Calculated properties

spinel MgTi2O4, +2% isotropic strain within the (110) plane
functional: r²SCAN
lowest optical phonon at the zone centre (negative if imaginary): 180.3 cm⁻¹

TaPt (No. 51), ε_[001] = +2%, uniaxial
functional: MACE-MPA-0 (machine-learned potential)
lowest optical phonon at the zone centre (negative if imaginary): 32.39 cm⁻¹

Nb8Ni3Ru (No. 12), -1% isotropic strain within the (001) plane
functional: PET-OMAD-S (machine-learned potential)
lowest optical phonon at the zone centre (negative if imaginary): 60.71 cm⁻¹

VFe4AlSi2 (No. 166), -2.25% biaxial strain in (10-10), no Poisson relaxation
functional: SevenNet-l3i5 (machine-learned potential)
lowest optical phonon at the zone centre (negative if imaginary): 139.5 cm⁻¹